Simulation summary

Crystal; Space group; Case; Method; Remark; Result
hydroxylated monoclinic HfO2(001) slab carrying 7.6 bridging OH groups per square nanometer; -; "band of the antisymmetric Hf-O stretch of O bonded to two Hf and Mo (mixed with the skeletal bend at Mo bonded to Cl and five O; skeletal bend at Hf bonded to seven O; one mode per cell) at the reacting site before the step O-H* + O-MoO2Cl* → (O)2MoO2* + HCl (earlier: MoO2Cl2 binds at O-H and loses Cl as HCl), lateral cell size 1.1 nm²"; rev-vdW-DF2; "such values missed their lab check in r2SCAN+rVV10; less sure, as it couples to atoms that were held"; harmonic wavenumber 641 cm-1
α-cristobalite SiO2(101) with 4.9 single silanols per nm²; -; gain peak (mostly the bend of OH bonded to Hf and Si) in the infrared difference spectrum (after less before, reacting groups only, field normal to the surface, 20 cm-1 line width) of the step O-HfCl3* + MeOH → O-HfCl2(OMe)* + HCl (earlier: HfCl4 binds at O-H and loses Cl as HCl), 1.6 nm² cell; r²SCAN+rVV10; "such values missed their lab check in r2SCAN+rVV10; the product may have lower forms"; harmonic wavenumber 1058 cm-1
bare Ru(0001); -; "band of the bend of CH bonded to two C and Ru (the 7th highest in wavenumber of 7 such; one mode per cell) at the reacting site after the step C5H5* → C5H4* + H* (earlier: Cp is adsorbed alone), 1.0 nm² cell"; rev-vdW-DF2; "such values missed their lab check in r2SCAN+rVV10; the product may have lower forms"; harmonic wavenumber 692 cm-1
zinc-blende gallium arsenide; F-43m, #216; Ga_As–N_As center, charge -1, Cs symmetry, local vibrational mode: the 2nd highest of 3; r²SCAN; "a nearby empty level may soften the modes too much; the cell may be too small"; "harmonic wavenumber 448 cm-1; harmonic wavenumber (64-site cell, one k-point) 447 cm-1; harmonic wavenumber (¹⁵N in place of ¹⁴N at the defect's N) 434 cm-1"
bare bixbyite In2O3(111); -; band of the In-O stretch of O bonded to In and Mo (2 modes per cell) at the reacting site after the step MoO2Cl2 → MoO2Cl* + Cl*, lateral cell size 1.8 nm²; rev-vdW-DF2; "such values missed their lab check in r2SCAN+rVV10; other bonds also changed, which the equation doesn't show; the product may have lower forms; less sure, as it couples to atoms that were held"; harmonic wavenumber (intensity-weighted mean) 334 cm-1
bare Si(001) slab with the (2×1) reconstruction; -; band of the symmetric stretch of H bonded to Ge and Si (one mode per cell) at the reacting site after the step Ge2H6(g) → Ge2H5* + H* (at neighbouring atoms of two dimers in one row (bare Si and bare Ge)), lateral cell size 2.4 nm²; r²SCAN+rVV10; the product may have lower forms; "harmonic wavenumber 935 cm-1; harmonic wavenumber with D in place of H 666 cm-1"
saturated AlN(10-10) with one Al–OH bond per topmost Al and one N–H bond per topmost N; -; band of the Al-O stretch of OH bonded to Al (2 modes per cell) at the reacting site after the step O-H* + MoO2Cl2 → O-MoO2Cl* + HCl, lateral cell size 0.9 nm²; rev-vdW-DF2; the product may have lower forms; harmonic wavenumber (intensity-weighted mean) 752 cm-1
wurtzite gallium nitride; -; B_Ga–Be_Ga center, charge 0, Cs symmetry, local vibrational mode: the 2nd highest of 11, shared by the defect's Be and B; HSE06 at r²SCAN's lattice; -; harmonic wavenumber 805 cm-1
β-Si3N4(0001) with surface densities of 6.0 nm⁻² for NH2 and 6.0 nm⁻² for NH; -; "band of the rock of CH3 bonded to C (mixed with the rock of CH2 bonded to C and N; the lower in wavenumber of 2 such; one mode per cell) at the reacting site before the step N-Hf(NH2)(NEtMe)2* + NH3 → N-Hf(NH2)2(NEtMe)* + HNEtMe (earlier: Hf(NEtMe)4 binds at N-H and loses NEtMe as HNEtMe, then NH3 replaces the grafted group's NEtMe with NH2, releasing HNEtMe), lateral cell size 1.5 nm²"; r²SCAN+rVV10; such values missed their lab check in r2SCAN+rVV10; "harmonic wavenumber 792 cm-1; harmonic wavenumber with D in place of H 586 cm-1"
bare Mo(110); -; "band of the rock of CH3 bonded to Al (mixed with the rock of CH3 bonded to Al and Mo; the higher in wavenumber of 2 such; one mode per cell) at the reacting site after the step AlMe3 → AlMe2* + Me*, 1.1 nm² cell"; r²SCAN+rVV10; "such values missed their lab check in r2SCAN+rVV10; the product may have lower forms"; "harmonic wavenumber 683 cm-1; harmonic wavenumber with D in place of H 535 cm-1"
amorphous InGaZnO4 with 6.9 OH per nm²; -; "band of the Ga-O stretch of OH bonded to Ga (the higher in wavenumber of 2 such; one mode per cell) at the reacting site before the step O-ZrCl3* + H2O → O-ZrCl2(OH)* + HCl (earlier: ZrCl4 binds at O-H and loses Cl as HCl), 1.2 nm² cell"; rev-vdW-DF2; "such values missed their lab check in r2SCAN+rVV10; one small patch, and a learned potential made the glass; other bonds also changed, which the equation doesn't show"; harmonic wavenumber 644 cm-1
amorphous Al2O3 with 7.2 OH/nm²; -; "loss peak (mostly the O-H stretch of hydrogen-bonded OH bonded to two Al; the lower in wavenumber of 2 such) in the infrared difference spectrum (after less before, reacting groups only, field normal to the surface, 20 cm-1 line width) of the step O-H* + HfCl4 → O-HfCl3* + HCl, lateral cell size 1.1 nm²"; r²SCAN+rVV10; "such values missed their lab check in r2SCAN+rVV10; one small patch, and a learned potential made the glass; other bonds also changed, which the equation doesn't show; the product may have lower forms"; harmonic wavenumber 3431 cm-1
HfZrO4; Pc; F on O's site next to Si on Hf's site, polar orthorhombic phase, Hf and Zr in alternate (001) planes, charge +1, at a 3-fold site of O, C1 symmetry, local vibrational mode: the highest of 3; PBEsol at r²SCAN's lattice; its lab check passed, but had no case like this; harmonic wavenumber 950 cm-1
Cu(100) (clean); -; "band of the rock of CH3 bonded to N (the 2nd highest in wavenumber of 4 such; one mode per cell) at the reacting site after the step SiMe3(NMe2) → SiMe3* + NMe2*, lateral cell size 1.0 nm²"; r²SCAN+rVV10; "such values missed their lab check in r2SCAN+rVV10; the product may have lower forms"; "harmonic wavenumber 1138 cm-1; harmonic wavenumber with D in place of H 919 cm-1"
clean p(2×2)-reconstructed Ge(100) surface with asymmetric dimers; -; "band of the rock of CH3 bonded to C (mixed with the skeletal bend at N bonded to two C and Hf; skeletal bend at Hf bonded to two Ge and three N; the 3rd highest in wavenumber of 3 such; one mode per cell) at the reacting site after the step Hf(NEtMe)4 → Hf(NEtMe)3* + NEtMe*, lateral cell size 1.3 nm²"; r²SCAN+rVV10; the product may have lower forms; "harmonic wavenumber 405 cm-1; harmonic wavenumber with D in place of H 358 cm-1"
Ir(111) (clean); -; band of the Al-Cl stretch of Cl bonded to Al (one mode per cell) at the reacting site after the step AlCl3 → AlCl2* + Cl*, lateral cell size 1.0 nm²; r²SCAN+rVV10; "such values missed their lab check in r2SCAN+rVV10; the product may have lower forms"; harmonic wavenumber 565 cm-1